triclinic LiMnAsO$_5$ [P-1, triclinic], neutral lithium-site vacancy, 32 atoms per supercell; mBEEF (remark: doubtful); largest spin moment on one atom: 2.687 μB
copper germanate, chromium atom occupying a copper lattice site in a sheet, 1 of 6 replaced; r2SCAN (remark: doubtful: differences from other cells or methods may come from unequal k-meshes, smearings or other settings); largest spin moment on one atom: 2.514 μB
Ag2NiGaF8 [Cmmm], (010) surface, 11.1 Å film; HSE06; largest spin moment on one atom: 1.704 μB
MoCo3Al2 [P4/mmm], (110) surface, 3.9 Å film; r2SCAN (remark: doubtful); largest spin moment on one atom: 1.485 μB
Cu2O [Pn-3m], Sb substituting for Cu, 1 in 16; r2SCAN; largest spin moment on one atom: 0.225 μB
KDP-type H$_6$AsNO$_4$, tin atom occupying an arsenic lattice site, 1 of 4 replaced; HSE06 (remark: doubtful: the cell's symmetry or starting geometry may have kept it from a lower structure); largest spin moment on one atom: 0.215 μB
EuCl2 [Pnma], (010) surface, 8.8 Å film; PBEsol+SOC; largest spin moment on one atom: 6.644 μB; largest orbital moment on one atom, in size: 0.036 μB
rhombohedral strontium orthovanadate [R-3m, rhombohedral], indium atom occupying a strontium lattice site (10-fold site), dopant: In, 16.7%; TASK; largest spin moment on one atom: 0.475 μB
tetragonal Fe$_2$PdNi [I4/mmm, tetragonal], (100) surface, 9.0 Å thin film; HSEsol; largest spin moment on one atom: 3.413 μB
tetragonal Fe$_2$HfF$_8$ [I-42m, tetragonal], (110) surface, 10.4 Å thin film; HISS; largest spin moment on one atom: 3.621 μB
2H-SiC [P63mc], Se substituting for C, 1 in 36; Hartree-Fock; largest spin moment on one atom: 0.068 μB
tetragonal La$_2$MnAuN [P4/mmm, tetragonal]; HSE06; largest spin moment on one atom: 3.687 μB
NaMn3O6 [C2/m], (010) surface, 12.6 Å film; HSE06; largest spin moment on one atom: 3.333 μB
cubic potassium hexachloromanganate(IV) [Fm-3m, cubic]; HSE06; largest spin moment on one atom: 3.231 μB
monoclinic Ba$_2$Mn$_2$As$_2$O [C2/m, monoclinic], neutral oxygen-site vacancy, 28 atoms per supercell; r2SCAN (remark: doubtful); largest spin moment on one atom: 4.289 μB
MgCoO3 [R-3], (0001) surface, 9.0 Å film; HSE06; largest spin moment on one atom: 1.040 μB